First-principles data

Within transition-state theory on r2SCAN+rVV10, the reaction Ge-Se + H2 → Ge-H + H-Se of one molecule with one Ge-Se bond in amorphous GeSe (at one 2.4 Å bond picked as typical, with the attacked Ge bonded to 2 Se and 2 Ge, and the leaving Se to 2 Ge at an angle of 96° to the bond) (remark: not checked against measurements; a learned potential made the glass; may be several orders of magnitude too high; no tunnelling or back reaction) is found to have a log₁₀ of the elementary-step rate constant in s⁻¹ once the molecule has reached the bond, at 25 °C of -21.6 and a log10 of the number of reactions per bond per second at 25 °C when equilibrated with the gas at 1 bar of -28.4.

Within DD-r2SCAN, Te on Si's site next to interstitial Cl in diamond cubic Si (space group Fd-3m) (in its lowest form at each charge) is found to have a relaxation volume in charge state +1 with the Fermi level at the valence band maximum of 31.8 Å³, a charge-state +1 relaxation volume, Fermi level pinned to the conduction band edge of 29.1 Å³, a minimum dE_f/dε over defect orientations for biaxial tensile strain in the (001) plane, q = +1, E_F at the VBM of -273 meV/%, a largest (most positive) strain derivative of the formation energy among defect orientations, (001) biaxial tension, charge state +1, Fermi level at the valence band maximum of -228 meV/%, a strain derivative of the defect formation energy for uniaxial stress along [110] (tensile strain positive), charge state +1, E_F at the VBM, minimum over defect orientations of -228 meV/% and a maximum strain derivative of the defect formation energy over orientations, uniaxial tension along [110], charge state +1, Fermi level at the VBM of -27 meV/%.

Within G0W0@ωB97X-D3(BJ)//ωB97X-D3(BJ), gaseous PCl2Br (name: bromodichlorophosphine) is found to have an ionization energy of occupied level 7, counted from the highest, degenerate levels grouped of 15.3 eV and an ionization energy of occupied level 8, counted from the highest, degenerate levels grouped of 19.5 eV.

Ga-site Be (BeGa) in monoclinic gallium oxide (4-fold O-coordinated Ga site, mean distance 1.84 Å, total magnetic moment 1 μB for q = 0 and 0 μB for q = -1) was studied in HISS (remark: this method missed its lab check), where its trap level E_t − E_v (0/1−) equals 1.88 eV and its trap depth E_c − E_t (0/1−) equals 3.51 eV.

An O atom (bonded to 4 In at 2.14 to 2.34 Å) in indium zinc oxide (amorphous, 2 In per 1 Zn) (non-defective cell, melt-quench realization 5) was studied in r2SCAN with semicore states (remark: such values missed their lab check; a learned potential made the glass), where its ¹⁷O C_Q equals 2.50 MHz.

Within HSE06, Ga on Al's site next to a vacancy of N in wurtzite AlN (space group P63mc) (charge -2, spin 1/2, about Cs symmetry, nucleus: N with 3 Al at 1.85 to 1.86 Å and 1 Ga at 2.06 Å, 4.3 Å from the atom with the most spin, mean of 2 alike) is found to have a ¹⁴N A-tensor eigenvalue of smallest magnitude of 6.33 MHz, a ¹⁴N principal hyperfine coupling constant (middle by magnitude) of 6.35 MHz, a principal ¹⁴N hyperfine coupling constant of largest magnitude of 8.85 MHz and a core-polarization contribution to the ¹⁴N isotropic hyperfine coupling constant of -0.69 MHz.

Within r2SCAN+rVV10, the band of the rock of CH3 bonded to Zn (2 modes per cell) at the reacting site after the step Zn(CH3)2(g) + H* → ZnCH3* + CH4(g) (at a surface P atom; with one H on each dimer) on 2×2 In₀.₅Ga₀.₅P(001) surface under H coverage (cell area 1.3 nm²) (remark: not checked against measurements; the product may have lower forms) is found to have an I_IR per cell (E ⊥ surface) of 5.2 km/mol.

a near-interface Si dangling bond backed by three Si, HfSiO₄ on Si(001) (0.5 Å into the Si from interface 2, the lower (001) face of Si against HfSiO4, total charge -1, reaction: Si-H → H in one of that atom's back bonds) was studied in r²SCAN (remark: one path at one site in one model; a carrier stays in the bands, so the reacting atoms have another charge; the same calculation in HSE06 missed its lab check), where its forward barrier height equals 1.58 eV, its reverse energy barrier equals 0.13 eV and its energy of the final state relative to the initial state equals 1.46 eV.

A Si atom (bonded to 2 H, and to 4 Mo of the surface) of intact adsorbed SiH2 on pristine molybdenum (110) substrate (θ = 0.89 nm⁻²) was studied in r2SCAN ΔSCF on r2SCAN+rVV10 geometries (remark: not checked against measurements; at best metastable, as a reacted form is lower), where its XPS chemical shift of Si 2p3/2 vs. Si bonded to 2 H in SiH₂(g) (adsorbate-free surface work function added) equals -4.55 eV, its initial-state Si 2p3/2 binding energy shift (vs. Si bound to 2 H in gaseous SiH₂, work function of the adsorbate-free surface added) equals -0.18 eV and its final-state (FS) term of the Si 2p3/2 CLS (ref. Si bound to 2 H in SiH₂ gas, adsorbate-free surface WF added) equals -4.37 eV.

O-site C (CO) in monoclinic zirconia (O site with 4 Zr ligands, mean bond length 2.21 Å, net spin moment 0 μB when the charge is 0 and 1 μB when it is -1, metastable geometry at charge 0) was studied in DD-r2SCAN (remark: one charge is never the lowest (negative U); a lower electronic state was found; from an extrapolated curve; such values missed their lab check), where its Franck–Condon energy E_FC in final charge state -1, from the ground-state geometry of initial charge state 0 equals 4.18 eV.

Within HISS, Al-site Zn paired with a H interstitial defect (Zn_Al–Hᵢ) in alpha-alumina (space group No. 167) (N↑ − N↓ equivalent to 1 μB at q = +1 and 0 μB at q = 0) (remark: such values missed their lab check) is found to have a Franck–Condon energy E_FC in final charge state +1, from the ground-state geometry of initial charge state 0 of 1.29 eV, a mean number of phonons emitted (Huang–Rhys factor) on relaxing in charge state +1 from the charge 0 geometry of 27, a ħω_eff, charge state q = +1, along the +1/0 configuration coordinate of 38 meV, a Franck–Condon energy E_FC in final charge state 0, from the ground-state geometry of initial charge state +1 of 1.71 eV, a mean number of phonons emitted (Huang–Rhys factor) on relaxing in charge state 0 from the charge +1 geometry of 34 and a ħω_eff, charge state q = 0, along the +1/0 configuration coordinate of 43 meV.

Si on Se's site in MgZn7Se8 (space group F-43m) (an ordered alloy, on the 16e site with 4 Zn neighbours at a mean 2.47 Å) was studied in r²SCAN, where its Si–Se nearest-neighbour bond length for charge +4 equals 2.44 Å, its Δr(Si) from the lattice site, q = +4 equals 2.07 Å, its Si–Zn nearest-neighbour bond length for charge +2 equals 2.30 Å, its Δr(Si) from the lattice site, q = +2 equals 1.48 Å, its Si–Zn nearest-neighbour bond length for charge 0 equals 2.34 Å and its Δr(Si) from the lattice site, q = 0 equals 0.09 Å.